We ran DFT (PBE) on the GeSiO4 (0 1 0) surface [P21/c] (4.4 Å slab) and found that its surface energy is 0.77 J/m².
We ran SevenNet-0 (machine-learned potential) on the (001) surface of alpha-cristobalite GeO2 [P41212] (12.6 Å film) and found that its surface energy is 1.35 J/m².